With HSE06 on r2SCAN geometries, we obtain for a Ga atom (neighbours O at 1.84, 1.87 and 1.89 Å; nearest metal Zn at 2.57 Å; 2.09 Å from the defect) with the most spin in its sphere at an O vacancy (charge +1; the missing O was bonded to 2 Ga and 1 Zn; nearest metals Zn at 1.4 Å, Ga at 2.1 Å, Ga at 2.5 Å, Ga at 2.7 Å and Ga at 3.3 Å) in amorphous Ga-Zn-O with Ga:Zn = 1:2 (remark: not checked against measurements; a learned potential made the glass; this method's Ga and In couplings were 30 to 70% too small in two measured radicals; the isotropic part lacks core polarization; this form is never the stable one in HSE06) a ⁶⁹Ga isotropic hyperfine coupling constant of 1950 MHz, a smallest-magnitude principal component of the ⁶⁹Ga HFC tensor of 1869 MHz, a ⁶⁹Ga hyperfine coupling A_yy (intermediate-magnitude principal value) of 1870 MHz and a ⁶⁹Ga hyperfine principal value (largest in magnitude) of 2113 MHz.
Calculations on a Ga atom (neighbours O at 1.79, 1.83, 1.87 and 1.89 Å; nearest metal Ga at 3.05 Å; 4.66 Å from the defect) at an O vacancy holding one H (charge 0; as H on metal; the missing O was bonded to 3 Ga; nearest metals Ga at 1.6 Å, Ga at 1.7 Å, Ga at 2.3 Å, Ga at 3.3 Å and Ga at 3.4 Å) in amorphous Ga-Zn-O with Ga:Zn = 5:1 with HSE06 on r2SCAN geometries (remark: not checked against measurements; a learned potential made the glass; this method's Ga and In couplings were 30 to 70% too small in two measured radicals; the isotropic part lacks core polarization; this form is never the stable one in HSE06) yield a ⁶⁹Ga isotropic hyperfine coupling constant of 41.4 MHz, a smallest-magnitude principal component of the ⁶⁹Ga HFC tensor of 39.5 MHz, a ⁶⁹Ga hyperfine coupling A_yy (intermediate-magnitude principal value) of 39.7 MHz and a ⁶⁹Ga hyperfine principal value (largest in magnitude) of 45.1 MHz.